DFT results

SCAN+rVV10 gives the Hf-Pd-Cu compound Hf₂PdCu (space group P4/mmm) (remark: doubtful: it includes the strain energy of another functional's geometry) a formation energy of -0.43 eV per atom.

HSE06 hybrid DFT predicts that K₂CdSiTe₄ (space group I-42m) has a formation energy of -0.72 eV per atom.

HSE06 hybrid DFT predicts that the Co-Ni-Cu compound CoNi₃Cu₆ (space group C2) (remark: doubtful: it includes the strain energy of another functional's geometry) has a formation energy of 0.02 eV per atom.

PET-OMat-S (machine-learned potential) predicts that the Pd-Ni compound Pd₅Ni₇ (space group Cmmm) has a formation energy of 0.04 eV per atom.

r2SCAN meta-GGA gives platinum germanide (PtGe₂) (space group Fm-3m) a formation energy of -0.27 eV per atom.

PET-OMat-S (machine-learned potential) gives the La-Ir-Ni compound LaIrNi₂ (space group R3m) a formation energy of -0.37 eV per atom.

DFT (PBEsol) gives the Pd-Ag-Sn compound PdAg₄Sn (space group C2/m) a formation energy of -0.11 eV per atom.

r²SCAN+rVV10 predicts that V4ZnGeC2 (space group P-6m2) has a formation energy of -0.51 eV per atom.

r2SCAN meta-GGA predicts that ordered Sn₀.₂₅Si₀.₇₅Se₂ (space group C2) has a formation energy of -0.48 eV per atom.

PET-OMat-S (machine-learned potential) gives Cd3ZnTe3Se (space group Cm) a formation energy of -0.50 eV per atom.

optPBE-vdW gives tantalum iridium germanide (TaIrGe) (space group P-43m) (remark: doubtful: it includes the strain energy of another functional's geometry) a formation energy of -0.31 eV per atom.

r2SCAN meta-GGA predicts that Zr5NbAu2 (space group P-4m2) has a formation energy of -0.35 eV per atom.

HSE06+D3(BJ) gives HfZr₃Ti₂S₄Se₈ (space group P1) (remark: doubtful: it includes the strain energy of another functional's geometry) a formation energy of -1.54 eV per atom.

DFT (PBEsol) gives the Co-Pt-Ni-Al compound Co₂Pt₂NiAl (space group C2/m) a formation energy of -0.30 eV per atom.

DFT-LDA predicts that Rb₂ZrBrCl₅ (space group I4mm) (remark: doubtful: it includes the strain energy of another functional's geometry) has a formation energy of -2.10 eV per atom.

DFT (PBEsol) predicts that SrAg2AuGa4 (space group I4/mmm) has a formation energy of -0.28 eV per atom.